When H interstitial defect in amorphous InGaZnO$_4$ (-1 charge state, hydroxyl O coordinated to Zn (2.08 Å), In (2.22 Å) and Zn (2.26 Å), H 2.47 Å from its second-nearest O) is calculated with r²SCAN (remark: a learned potential made the glass; this method's wavenumbers just missed their lab check), the harmonic O-H stretching frequency is 3696 1/cm, the O–H bond length is 0.969 Å and the net charge on H by Bader partitioning is 0.56 e.